DFT results

* ordered Cd0.75Hg0.25Se [P-43m, No. 215]: PET-MAD-S 1.6 (machine-learned potential) lowest zone-centre optic mode frequency (negative when imaginary) 24.91 1/cm, average lattice thermal conductivity at 300 K 1.307 W/(m K), orientation-averaged phonon thermal conductivity at 300 K for isotopically pure material 1.318 W/(m K)